Simulation summary

According to DFT (r2SCAN), the point defect Sb_S (site 2 of 10) in AgZn3InS5 (P1) (1 in 20) has a total spin magnetic moment of the cell of 1 Bohr magnetons and a max. atomic spin moment ms of 0.262 Bohr magnetons.
According to r²SCAN+D3(BJ)-ATM, Be substituting for Sn in ilmenite CdSnO3 (R-3) (1 in 8) has a total spin magnetic moment of the cell of 2 Bohr magnetons and a max. atomic spin moment ms of 0.538 Bohr magnetons.
According to r²SCAN+D4, the point defect As_S (next to 3 Cd and 1 Mg) in MgCdSSe (P3m1) (1 in 8) (remark: doubtful: the moment doesn't fit the electron count, so bands are partly filled on this k-mesh) has a total spin magnetic moment of the cell of 0.778 Bohr magnetons and a max. atomic spin moment ms of 0.294 Bohr magnetons.
According to DFT (LDA), the neutral point defect O_i in H4CoO2Br2 (C2/m) (27-atom cell) has a total spin magnetic moment of the cell of 9 Bohr magnetons and a max. atomic spin moment ms of 2.455 Bohr magnetons.
According to r²SCAN+rVV10, the point defect Co_Li (site 1 of 2) in Föppl-structure lithium peroxide (1 in 36) has a total spin magnetic moment of the cell of 2 Bohr magnetons and a max. atomic spin moment ms of 1.914 Bohr magnetons.
At the DFT-PBEsol level, the point defect C_Se in lead diselenide (I4/mcm) (6.25% C) (remark: doubtful: the moment doesn't fit the electron count, so bands are partly filled on this k-mesh) shows a total spin magnetic moment of the cell of 0.513 Bohr magnetons and a max. atomic spin moment ms of 0.120 Bohr magnetons.
At the DD-r²SCANH level, the point defect Sb_Se (site 2 of 2) in Pb8SSe6Te (Cmmm) (1 in 12) (remark: doubtful) shows a total spin magnetic moment of the cell of 0.250 Bohr magnetons and a max. atomic spin moment ms of 0.086 Bohr magnetons.
According to DFT (r2SCAN), the point defect W_Sr in rock-salt strontium oxide (1 in 16) has a total spin magnetic moment of the cell of 1.999 Bohr magnetons and a max. atomic spin moment ms of 1.944 Bohr magnetons.